Calculated properties

ScSi(010)/Si(001) interface with Sb substituted for Si (areal density 1.69 × 10¹⁴ cm⁻²) was studied in r²SCAN (remark: a lone dopant may differ; an idealized interface; this method failed its lab check), where its energy on the substitutional site in the interior of Si relative to the main interface site equals 1.07 eV, its energy at the substitutional site in the seventh Si atomic layer relative to the main interface site equals 1.08 eV, its solute energy relative to the main interface site (Si site, third atomic layer on the Si side) equals 1.19 eV, its site energy w.r.t. the main interface site (substitutional, 1st Si atomic layer) equals 0.00 eV, its solute energy measured from the principal interface site (substitutional for Si, third ScSi atomic plane) equals 0.42 eV and its energy change on moving the impurity from the main interface site to the Si site in the bulk of ScSi equals 0.33 eV.

Within r2SCAN+rVV10, cubic GaP(110) on rhombohedral GeSb₂Te₄(0001) is found to have an interface separation energy of 0.30 J/m², a smallest cross-interface atomic separation of 3.38 Å and an interface dipole Δ of 0.30 eV.

monoclinic MoO₂(101̄) on tetragonal AgAlTe₂(101) was studied in r2SCAN+rVV10, where its smallest cross-interface atomic separation equals 1.78 Å and its interface dipole Δ equals -0.45 eV.

the TiN(001)/fluorite-type CdF₂(111) interface was studied in r2SCAN+rVV10, where its film–substrate separation equals 1.93 Å.

Within r2SCAN+rVV10 with HSE06 band edges, cubic MgCu₂(100) on a cubic Si(100) substrate (remark: this method failed a lab check: a barrier's change between two metals on one substrate) is found to have an n-type Schottky barrier height of 0.59 eV and a p-type Schottky barrier height of 0.53 eV.

Within r2SCAN+rVV10, I-42d CdSiAs2(101) on I-42d AgGaSe2(101), fit 2 (remark: this method missed its lab check) is found to have a valence band offset of CdSiAs₂ with respect to AgGaSe₂ of 0.63 eV and a conduction band offset of CdSiAs₂ with respect to AgGaSe₂ of 0.92 eV.

Bi in place of Si at the interface of NiSi(212) on Si(001) (0.56×10¹⁴ per cm²) was studied in r²SCAN (remark: the contact is strongly strained; the reference site may not be converged; an idealized interface; this method failed its lab check), where its interface segregation energy E_seg with respect to bulk Si equals -0.89 eV and its energy to transfer the dopant from the NiSi interior to the interface equals -1.78 eV.

I4/mcm Pt3Ge(101) on P42/mnm TiO2(101) was studied in r2SCAN+rVV10 (remark: this method failed a lab check: work of separation), where its interface separation energy equals 1.33 J/m².

Al/Si junction, Al(001) on Si(001), with substitutional B on the Si site at the interface (areal density 1.69 × 10¹⁴ cm⁻²) was studied in r²SCAN (remark: a lone dopant may differ; an idealized interface; this method failed its lab check), where its n-type SBH modulation by the interfacial dopant, relative to the undoped contact equals 0.06 eV.

Within r2SCAN+rVV10 with HSE06 band edges, orthorhombic SrHfO₃(001) on an orthorhombic Na₂S₅(110) substrate is found to have a valence band offset of SrHfO₃ with respect to Na₂S₅ of -1.47 eV and a conduction band offset of SrHfO₃ with respect to Na₂S₅ of 1.49 eV.

Within r2SCAN+rVV10 with HSE06 band edges, tetragonal ZnSnP₂(110) on a tetragonal CdSiAs₂(110) substrate (remark: not checked against measurements) is found to have a valence band offset of ZnSnP₂ with respect to CdSiAs₂ of -0.18 eV and a conduction band offset of ZnSnP₂ with respect to CdSiAs₂ of 0.09 eV.

hexagonal WC(101̄0) on orthorhombic PdF₄(010) was studied in r2SCAN+rVV10 (remark: this method failed a lab check: work of separation), where its interface separation energy equals 2.56 J/m².

trigonal SrZn₂As₂(0001) on orthorhombic Cu₂ZnSiS₄(010) was studied in r2SCAN+rVV10, where its interface separation energy equals 0.57 J/m², its smallest cross-interface atomic separation equals 2.35 Å and its interface dipole Δ equals 0.04 eV.

Within r2SCAN+rVV10, P4/mmm MnIr(112) on Fm-3m Pd(110) is found to have an interface separation energy of 5.31 J/m², a smallest cross-interface atomic separation of 2.61 Å and a ΔΦ (MnIr relative to Pd) of -0.57 eV.

Within r2SCAN with hybrid band edges, an amorphous Ta₂O₅/InP stack (remark: a learned potential made the glass; this method failed its lab check) is found to have a conduction band offset of Ta₂O₅ with respect to InP of 1.889 eV and a valence band offset of InP with respect to Ta₂O₅ of 2.46 eV.

Within r2SCAN+rVV10 with HSE06 band edges, ML SnO supported on CoSi₂(111) (remark: the sheet didn't stay whole; this method failed a lab check: a barrier's change between two contacts, against spectra) is found to have an n-type Schottky barrier height of 1.504 eV and a p-type Schottky barrier height of 2.484 eV.

Within r2SCAN+rVV10, cubic Cr(110) on cubic Mo₃Ge(110) is found to have an interface separation energy of 5.11 J/m², a smallest cross-interface atomic separation of 2.44 Å and a ΔΦ (Cr relative to Mo₃Ge) of 1.08 eV.

Within r2SCAN+rVV10, bilayer TaSe2Br2 is found to have an interlayer normal stiffness of 43.0 GPa/nm, an in-plane interlayer spring constant per unit area (k_∥) of 10.0 GPa/nm and a spacing between the closest atomic planes of the two layers of 2.247 Å.

the Tl(0001)/scheelite-type BaWO₄(001) interface was studied in r2SCAN+rVV10 (remark: this method failed a lab check: a work of adhesion's change between two substrates), where its work of interfacial separation per unit area equals 0.36 J/m², its min(W_sep, 2γ_metal) equals 0.36 J/m² and its contact angle equals 104 °.

the junction between GaAs and Al₀.₆₂₅Ga₀.₃₇₅As₀.₅₆₂₅P₀.₄₃₇₅ (substrate: GaAs(001)) was studied in HSE06 + SOC, where its conduction band offset of Al₀.₆₂₅Ga₀.₃₇₅As₀.₅₆₂₅P₀.₄₃₇₅ with respect to GaAs equals 0.074 eV, its valence band offset of GaAs with respect to Al₀.₆₂₅Ga₀.₃₇₅As₀.₅₆₂₅P₀.₄₃₇₅ equals 0.500 eV, its theoretical E_g(GaAs) equals 1.304 eV and its theoretical E_g(Al₀.₆₂₅Ga₀.₃₇₅As₀.₅₆₂₅P₀.₄₃₇₅) equals 1.878 eV.

the CuPd(110)/delafossite-type CuAlO₂(011̄2) interface was studied in r2SCAN+rVV10, where its film–substrate separation equals 2.05 Å.

Within r2SCAN+rVV10 with HSE06 band edges, trigonal Te(101̄0) on a rhombohedral RbErS₂(101̄4) substrate (remark: 4f levels left out) is found to have a valence band offset of Te with respect to RbErS₂ of 1.14 eV and a conduction band offset of Te with respect to RbErS₂ of -1.61 eV.

Within r2SCAN+rVV10, trigonal CaSb₂O₆(112̄0) on rhombohedral CaSnF₆(011̄2) is found to have an interface separation energy of 0.94 J/m², a smallest cross-interface atomic separation of 2.06 Å and an interface dipole Δ of 0.20 eV.

Within r2SCAN+rVV10 with HSE06 band edges, tetragonal YSi₂(103) on a monoclinic ScAl₃N₄(010) [wurtzite (11-20)] substrate (remark: this method failed a lab check: a barrier's change between two metals on one substrate) is found to have an n-type Schottky barrier height of 1.78 eV and a p-type Schottky barrier height of 3.26 eV.